Simulation summary

Q: What does r2SCAN meta-GGA give for a neutral Sr vacancy in tetragonal Sr2RuRhGe2 in P-4m2, tetragonal (supercell of 24 atoms)?
A: The mean outward relaxation of the nearest neighbours around the defect is -0.021 Å and the maximum host-atom displacement Δr_max is 0.066 Å.

Task: estimate the BEEF-vdW result for a (110) slab of cubic MoMn2Ga in Fm-3m, cubic (4.1 Å slab) (remark: doubtful).
Answer: work function 4.5 eV

Q: What does PET-OMAD-S (machine-learned potential) give for Ti replacing Zr in monoclinic ZrTe3 (zirconium tritelluride) in P2_1/m, monoclinic (substituted fraction x = 1/8) (remark: doubtful: it includes the strain energy of another functional's geometry)?
A: The substitution energy is 0.9 eV.

Q: What does DFT (PBEsol) give for a (110)-oriented film of Zr2Al3 (≈9-Å-thick layer, film plane {210} in the underlying cubic frame)?
A: The lattice parameter a is 4.158 Å, the b lattice parameter is 9.355 Å, the mean nearest-neighbour (NN) spacing is 2.823 Å and the height difference Δz between the highest and lowest atoms is 8.295 Å.

Task: estimate the r2SCAN meta-GGA result for a (11-20) slab of trigonal RaCoO6At in P312, trigonal (10.4 Å slab).
Answer: ionization potential (IP) 5.6 eV

Q: What does HSE06+D3(BJ) give for a neutral W vacancy (next to 6 Se) in trigonal Ta2W2SSe7 in P3m1, trigonal (supercell of 48 atoms)?
A: The near-Fermi-level density of states (DOS, window half-width ≈ 0.4 eV) is 0.381 states/eV per atom.

Task: estimate the r2SCAN+rVV10 result for a (001) slab of monoclinic GaTaO4 (gallium tantalate) in C2/m, monoclinic (19.1 Å slab).
Answer: conduction band minimum below the vacuum level 3.1 eV

Task: estimate the r2SCAN meta-GGA result for monoclinic Fe3Co2Ga in C2/m, monoclinic.
Answer: mean atomic volume 12 Å³/atom

Q: What does DFT (PBEsol) give for the (10-10) surface of BaMg2 in P63/mmc (11.3 Å film)?
A: The surface energy is 0.5 J/m2.

Q: What does r2SCAN+rVV10 give for triclinic MnSnSe4 in P-1, triclinic?
A: The near-Fermi-level density of states (DOS, window half-width ≈ 0.4 eV) is 0.233 states/eV per atom, the degree of spin polarisation around E_F is 33.52 %, the arithmetic mean of the Voigt and Reuss shear moduli is 17.83 GPa, the E_Hill is 45.54 GPa, the largest local spin magnetic moment μ_spin is 3.439 μ_B and the Hill-averaged Poisson ratio is 0.277.

Q: What does r2SCAN meta-GGA give for monoclinic Zn2HgO3 in C2/m, monoclinic?
A: The mean atomic volume is 12 Å³/atom.

Task: estimate the r2SCAN+SOC result for Se replacing Te (site 1 of 3) in monoclinic Sc4SiTe3 in P2/c, monoclinic (substituted fraction x = 1/12).
Answer: near-Fermi-level density of states (DOS, window half-width ≈ 0.4 eV) 0.451 states/eV per atom

Task: estimate the HSE06 hybrid DFT result for a neutral Ag vacancy in tetragonal AuAgIn4 in P4/mmm, tetragonal (24-atom host supercell, chemical potentials taken from the elemental phases) (remark: doubtful: it includes the strain energy of another functional's geometry).
Answer: E_form 0.5 eV

Task: estimate the vdW-DF2 result for a (10-10) slab of C14 TiCr2 in P6_3/mmc, hexagonal (12.5 Å slab).
Answer: near-Fermi-level density of states (DOS, window half-width ≈ 0.2 eV) 1.118 states/eV per atom

Q: What does rev-vdW-DF2 give for a (010) slab of orthorhombic SrCa2In2Ge in Cmcm, orthorhombic (11.7 Å slab) (remark: doubtful: it includes the strain energy of another functional's geometry)?
A: The surface energy is 0.5 J/m2.

Q: What does HSE06 hybrid DFT give for monoclinic InGa5Al4P6Sb4 in C2, monoclinic?
A: The mean In–neighbor distance (4 nearest neighbors) is 2.556 Å and the mean Ga–neighbor distance (4 nearest neighbors) is 2.491 Å.